Calculated properties

transition-state theory on HSE06-D3(BJ)//r²SCAN+rVV10 predicts that the reaction [C2H3O2]* + CoCp2 → C5H5* + [C2H3O2]Co(C5H5) (CoCp2 = bis(cyclopentadienyl)cobalt) at a full inhibitor layer of acetic acid (bound by AcOH + OH* → C2H3O2* + H2O; 0.7 per nm²) on model SiOCH: methylated a-SiO₂, 2.8 Si-CH₃ nm⁻², 1.4 OH nm⁻² (1.45 nm² cell, gas at 10 Pa) (remark: not checked against measurements; a higher saddle may lie on the way; from a constrained structure, not a true saddle; its electronic state is in doubt; one patch of a glass that a learned potential made; the slab may have a lower form; with estimated vibrations) has a base-10 logarithm of the unimolecular rate constant from the adsorbed state in s⁻¹ at 250 °C of -9.1.